We ran r²SCAN+rVV10 on monolayer BiOCl/1T-TaSe2 and found that its unrelaxed work of adhesion is 0.230 J/m^2, its sheet-to-surface distance is 3.281 angstrom and its WF of the contact is 4.830 eV. When monolayer antimonene/Ti3C2Cl2 is calculated with r²SCAN+rVV10, the unrelaxed work of adhesion is 0.199 J/m^2, the sheet-to-surface distance is 3.652 angstrom, the WF of the contact is 4.524 eV and the vacuum level with the sheet relative to that without it is 0.080 eV. We ran r²SCAN+rVV10 on Pm-3m HfIr3(100) on P4mm BaTiO3(100) (remark: this method failed a lab check: work of separation) and found that its ideal work of separation (W_sep) is 3.35 J/m^2. We ran r²SCAN+rVV10 on a MoSi2 (101) [I4/mmm]/LaAsTe (001) [Pnma] stack and found that its minimum interfacial distance is 2.54 angstrom and its interface dipole barrier is 1.38 eV. We ran r²SCAN with HSE06 band edges on VGe2 on α-Ga2O3(0001) (remark: this method failed its lab check) and found that its n-type SBH is 0.69 eV and its p-type SBH is 3.93 eV. We ran r²SCAN+rVV10 on an Al2O3 (100) [C2/m]/HfSe3 (001) [P21/m] stack and found that its ideal work of separation (W_sep) is 0.35 J/m^2, its minimum interfacial distance is 3.24 angstrom and its interface dipole barrier is 0.24 eV. When amorphous SiO2/largely crystalline HfO2 with an oxide layer of Gd is calculated with r²SCAN with HSE06's opening (remark: a learned potential made the glass; 4f levels left out), the calculated E_g(slab) is 4.931 eV. When the 6H-SiC (000-1)–YRh interface is calculated with r2SCAN, the specific interfacial energy is 0.97 J/m^2. We ran r²SCAN with HSE06 band edges on the a-SiO2/AlPt interface (remark: a learned potential made the glass; doubtful) and found that its p-type SBH is 5.289 eV. When an IrSi (010) [Pnma]/MoS2 (0001) [P63/mmc] stack is calculated with r²SCAN+rVV10, the minimum interfacial distance is 2.30 angstrom and the interface dipole barrier is 0.15 eV. When a MoS2 (0001) [P63/mmc]/ZrO2 (111) [Fm-3m] stack is calculated with r²SCAN+rVV10, the ideal work of separation (W_sep) is 0.36 J/m^2, the minimum interfacial distance is 3.11 angstrom and the interface dipole barrier is -0.02 eV. We ran r²SCAN+rVV10 on a SnSb2Te4 (0001) [R-3m]/ScAl3N4 (010) [Cm] [wurtzite (11-20)] stack and found that its ideal work of separation (W_sep) is 0.47 J/m^2, its minimum interfacial distance is 2.93 angstrom and its interface dipole barrier is 0.04 eV.